First-principles data

Calculations on a neutral Pt vacancy (site 2 of 3) in SnPt3Se8 (space group P2/m) (24-atom cell) with HSE06+D3(BJ) (remark: doubtful: a missing or small moment may come from starting with too little spin, or none) yield a calculated maximum gap around the Fermi energy of 0.209 eV and a calculated electronic gap between occupied and empty levels of 0.000 eV.